Calculated properties

Task: estimate the B3LYP+SOC result for Mg2Cd5STe6 (R3m).
Answer: calculated band-gap energy 1.11 eV

Q: What does GGA-PBEsol give for Mg2ZnO3 (Immm) (at 2 GPa)?
A: The calculated band-gap energy is 2.86 eV.

Q: What does HSE06 hybrid DFT give for WO2F2 (Cmcm)?
A: The calculated band-gap energy is 4.21 eV.

Task: estimate the HSE06 hybrid DFT result for MgTl2Se4 (P-42m) (at the lattice parameters of MgIn2Se4).
Answer: calculated band-gap energy 1.09 eV